Calculations on HfNb2VO8 (Pmmm) with PBE+U (remark: doubtful: it includes the strain energy of another functional's geometry) yield a mixing energy relative to HfV3O8 and HfNb3O8 in the Pmmm structure of -125.7 meV/atom.